DFT results

[r²SCAN+rVV10] wurtzite GaN (P6₃mc, No. 186), substitutional Co on the Ga site (Co(Ga)), substituted fraction x = 1/18: net spin magnetic moment per cell = 4 μ_B, largest local magnetic moment (spin contribution) = 2.742 μ_B
[r²SCAN] ordered Cd₁.₅Zn₀.₅SnO₄ (Pm, No. 6), neutral Zn antisite on the Sn site (Zn(Sn)) (site 2 of 2), 28-atom host supercell: net spin magnetic moment per cell = 2 μ_B, largest local magnetic moment (spin contribution) = 0.300 μ_B
[r²SCAN] In₂Ge₂O₇ (Fd-3m, No. 227), substitutional P on the O site (P(O)) (2-fold site), substituted fraction x = 1/28: net spin magnetic moment per cell = 1 μ_B, largest local magnetic moment (spin contribution) = 0.287 μ_B
[r²SCAN] thortveitite-type In₂Si₂O₇, substitutional Cu on the Si site (Cu(Si)), substituted fraction x = 1/6: net spin magnetic moment per cell = 3 μ_B, largest local magnetic moment (spin contribution) = 1.134 μ_B
[r²SCAN] Na₃NpO₄ (sodium neptunium oxide) (Fmmm, No. 69), substitutional N on the O site (N(O)) (site 2 of 3), substituted fraction x = 1/16: net spin magnetic moment per cell = 7 μ_B, largest local magnetic moment (spin contribution) = 2.262 μ_B
[PBEsol] Cr₈Co intermetallic (I4/mmm, No. 139), neutral interstitial C atom (Cᵢ), 27-atom host supercell (remark: doubtful): net spin magnetic moment per cell = 3.796 μ_B
[r²SCAN] InGaZnO4 (R3m), Re substituting for Ga, 1 in 4: net spin magnetic moment per cell = 3.969 μ_B
[vdW-DF-C09] orthorhombic MgGeN₂, substitutional W on the Mg site (W(Mg)), substituted fraction x = 1/8: net spin magnetic moment per cell = 2 μ_B
[TASK] LaSc₂BiO₆ (lanthanum scandium bismuth oxide) (Pmm2, No. 25), neutral Sc vacancy defect (Vac(Sc)), 30-atom host supercell: net spin magnetic moment per cell = 0.997 μ_B, largest local magnetic moment (spin contribution) = 0.548 μ_B
[r²SCAN] cubic Rb₂TiF₆ (Fm-3m, No. 225), neutral Ti self-interstitial (Tiᵢ), 36-atom host supercell: net spin magnetic moment per cell = 4 μ_B
[AM05+U+SOC] SnS2 (I41/amd), Fe substituting for Sn, 1 in 8: net spin magnetic moment per cell = 1.999 μ_B, largest local magnetic moment (spin contribution) = 2.430 μ_B, largest orbital moment magnitude on any atom = 0.033 μ_B
[SCAN+rVV10] OsCd2C6N6 (P-31m), neutral Cd vacancy, 30-atom cell: net spin magnetic moment per cell = 1.998 μ_B, largest local magnetic moment (spin contribution) = 0.567 μ_B
[r²SCAN] ordered ZnS₀.₂₅Se₀.₅Te₀.₂₅ (Amm2, No. 38), neutral Te antisite on the Zn site (Te(Zn)) (next to 2 S and 2 Se), 32-atom host supercell: net spin magnetic moment per cell = 2 μ_B, largest local magnetic moment (spin contribution) = 0.678 μ_B
[HSE06] Ruddlesden–Popper Sr₃Ru₂O₇ (Ccce, No. 68), substitutional Sb on the Ru site (Sb(Ru)), substituted fraction x = 1/8: net spin magnetic moment per cell = 13 μ_B, largest local magnetic moment (spin contribution) = 1.278 μ_B
[r²SCAN] Rb₂MnF₄ (rubidium manganese fluoride) (C2/m, No. 12), substitutional Ni on the Mn site (Ni(Mn)), substituted fraction x = 1/4: net spin magnetic moment per cell = 3 μ_B, largest local magnetic moment (spin contribution) = 4.574 μ_B
[WC] monoclinic Li₃VF₆, neutral vanadium antisite on the Li site (site 5 of 5), 60-atom host supercell: net spin magnetic moment per cell = 16 μ_B, largest local magnetic moment (spin contribution) = 1.885 μ_B